Calculated properties

B2 ZrCu, (001) in-plane biaxial strain of +0.75%
functional: CHGNet 0.3.0 (machine-learned potential)
V/N: 17.6 Å³ per atom

Cd3NiO4 (I4mm)
functional: DFT-LDA
remark: doubtful: it includes the strain energy of another functional's geometry
ΔH_f: -0.99 eV per atom